Simulation summary

* AlSi (space group F-43m): r2SCAN V/N 23.4 Å³ per atom
* Rb₂CoCrO₄ (space group I4̄, no. 82): r2SCAN net magnetization 0.12 μB per atom